DFT results

r²SCAN run on Au6Fr2SSe3 (Cm) finished: lowest Γ-point phonon frequency excluding acoustic modes (imaginary reported as negative) = 13.95 cm⁻¹
r²SCAN run on MgRuRhSi (F-43m) finished: electron-phonon mass enhancement parameter λ = 0.134, electron MFP at 300 K = 32.84 nm